Simulation summary

HISS run on an O vacancy near the interface of orthorhombic Hf0.5Zr0.5O2(100) on amorphous SiO2, 5.7 Å into the amorphous SiO2 from interface 1, at a site bonded to 2 Si (remark: one site in one model; shallow levels aren't counted; includes a wider rearrangement of the stack) finished: preferred charge state with EF at the top of the valence band of orthorhombic Hf0.5Zr0.5O2 = 2 e, q_stable at EF = E_CBM of orthorhombic Hf0.5Zr0.5O2 = 0.00 e